First-principles data

Formula & Symmetry & Method & Mean atomic volume [Å3/atom] \\
\hline
Ga2SbS4 & I4/m, No. 87 & MACE-MPA-0 (machine-learned potential) & 25.5 \\